We ran r2SCAN on HSE06 geometries on a vacancy–nitrogen defect pair (V(As)–N(As)) in GaAs (charge 0, spin 1/2, about C1 symmetry, nucleus: N with 4 Ga at 2.04 to 2.07 Å, part of the defect, 2.07 Å from the atom with the most spin) (remark: this charge is never the stable one; in a test radical the isotropic part was over 25% off the all-electron value) and found that its isotropic hyperfine parameter A_iso of ¹⁴N is 37.1 MHz and its ¹⁴N anisotropic hyperfine constant b (A∥ = a + 2b) is 3.23 MHz.

When Si on Ga's site next to a vacancy of Ga in wurtzite GaN (space group P63mc) (charge +1, spin 3/2, about C1 symmetry, nucleus: N with 3 Ga at 1.92 to 1.94 Å, 3.6 Å from the atom with the most spin, mean of 2 alike) is calculated with HSE06 (remark: a state with opposed spins is lower; the ground state is unsure), the isotropic hyperfine parameter A_iso of ¹⁴N is 11.7 MHz, the ¹⁴N anisotropic hyperfine constant b (A∥ = a + 2b) is 13.0 MHz, the e²Qq/h (¹⁴N) is 4.32 MHz, the electric field gradient asymmetry parameter is 0.02, the atomic spin population (Voronoi partitioning) is 0.864 electrons and the integrated s spin density inside the atomic PAW sphere is 0.023 electrons.

We ran DD-PBE0 on HSE06 geometries on interstitial aluminum (Al(i)) in AlN (charge 0, spin 1/2, about Cs symmetry, nucleus: N with 4 Al at 1.85 to 1.90 Å, 3.65 Å from the atom with the most spin) and found that its isotropic hyperfine parameter A_iso of ¹⁴N is 29.5 MHz, its ¹⁴N anisotropic hyperfine constant b (A∥ = a + 2b) is 2.66 MHz, its e²Qq/h (¹⁴N) is -0.40 MHz and its atomic spin population (Voronoi partitioning) is 0.066 electrons.

We ran PBEsol on HSE06 geometries on a hydrogen–vacancy defect pair (H(i)–V(B)) in h-BN (at the measured lattice, charge -1, spin 1/2, about C2v symmetry, nucleus: N with 1 H at 1.02 Å and 2 B at 1.40 Å, 2.7 Å from the atom with the most spin) and found that its isotropic hyperfine parameter A_iso of ¹⁴N is -3.56 MHz, its ¹⁴N anisotropic hyperfine constant b (A∥ = a + 2b) is 0.24 MHz, its e²Qq/h (¹⁴N) is 0.06 MHz and its atomic spin population (Voronoi partitioning) is -0.002 electrons.

We ran DD-PBE0 on HSE06 geometries on N on O's site next to interstitial H in alpha-Al2O3 (space group R-3c) (charge -1, spin 1/2, about C1 symmetry, nucleus: N with 4 Al at 1.82 to 1.89 Å, part of the defect, 3.55 Å from the atom with the most spin) (remark: this charge is never the stable one) and found that its isotropic hyperfine parameter A_iso of ¹⁴N is -0.13 MHz, its ¹⁴N anisotropic hyperfine constant b (A∥ = a + 2b) is 0.09 MHz, its e²Qq/h (¹⁴N) is -0.61 MHz and its atomic spin population (Voronoi partitioning) is -0.001 electrons.

We ran DD-PBE0 on HSE06 geometries on arsenic replacing silicon (As(Si)) in beta-Si3N4 (charge -2, spin 1/2, about C1 symmetry, nucleus: N with 2 Si at 1.71 Å and 1 As at 1.91 Å, 1.91 Å from the atom with the most spin) (remark: this charge is never the stable one) and found that its isotropic hyperfine parameter A_iso of ¹⁴N is 0.99 MHz, its ¹⁴N anisotropic hyperfine constant b (A∥ = a + 2b) is 2.45 MHz, its e²Qq/h (¹⁴N) is -3.02 MHz and its atomic spin population (Voronoi partitioning) is 0.049 electrons.

When a nitrogen-site vacancy (V(N)) in Si2N2O (space group Cmc2_1) (charge -2, spin 1/2, about C1 symmetry, nucleus: N with 3 Si at 1.68 to 1.88 Å, 1.88 Å from the atom with the most spin) is calculated with r2SCAN on HSE06 geometries (remark: in a test radical the isotropic part was over 25% off the all-electron value), the isotropic hyperfine parameter A_iso of ¹⁴N is 40.9 MHz and the ¹⁴N anisotropic hyperfine constant b (A∥ = a + 2b) is 1.78 MHz.

When a hydrogen–nitrogen defect pair (H(i)–N(O)) in monoclinic Ga2O3 (charge +1, spin 1/2, on the O site with 3 Ga at a mean 1.87 Å, about C1 symmetry, nucleus: N with 3 Ga at 1.87 to 1.96 Å, part of the defect and with the most spin) is calculated with r2SCAN on HSE06 geometries (remark: this charge is never the stable one; in a test radical the isotropic part was over 25% off the all-electron value), the isotropic hyperfine parameter A_iso of ¹⁴N is 61.8 MHz and the ¹⁴N anisotropic hyperfine constant b (A∥ = a + 2b) is 41.1 MHz.

When Mg on Si's site next to N on O's site in alpha-quartz SiO2 (space group P3221) (charge +1, spin 1, about C1 symmetry, nucleus: N with 1 O at 1.25 Å and 1 Si at 1.93 Å, part of the defect and with the most spin) is calculated with r2SCAN on HSE06 geometries (remark: in a test radical the isotropic part was over 25% off the all-electron value), the isotropic hyperfine parameter A_iso of ¹⁴N is 65.5 MHz and the ¹⁴N anisotropic hyperfine constant b (A∥ = a + 2b) is -19.6 MHz.

We ran PBEsol on HSE06 geometries on a nitrogen–aluminum defect pair (N(O)–Al(Hf)) in baddeleyite-type HfO2 (charge -1, spin 1/2, on the O site with 3 Hf at a mean 2.08 Å, about C1 symmetry, nucleus: N with 1 Al at 1.99 Å and 2 Hf at 2.17 to 2.20 Å, part of the defect and with the most spin) (remark: this charge is never the stable one) and found that its isotropic hyperfine parameter A_iso of ¹⁴N is 16.4 MHz, its ¹⁴N anisotropic hyperfine constant b (A∥ = a + 2b) is 34.5 MHz, its e²Qq/h (¹⁴N) is 5.87 MHz and its atomic spin population (Voronoi partitioning) is 0.810 electrons.